Computed values

Compound, Space group, Case, Functional, Substitution energy [eV]
V4Cr3Ir, P4/mmm, "Hf substituting for V, 1 in 16", PET-OMAD-S (machine-learned potential), 0.92